Calculated properties

r²SCAN gives Ga4PN3 (Cm) a mean distance from P to its 4 nearest neighbours of 2.136 Å and a mean distance from N to its 4 nearest neighbours of 1.936 Å.
GGA-PBE predicts that a neutral v_Ru center in RhRu (No. 166) (32-atom cell) has a mean outward shift of the defect site's first shell of neighbours of -0.018 Å and a largest shift of a host atom of 0.027 Å.